compound & case & functional & remark & highest Γ-point phonon frequency [1/cm] \\
\hline
cadmium iodide (CdI$_{2}$) & two-dimensional crystal, biaxially strained in plane by +2.25% & WC & without LO-TO splitting & 148 \\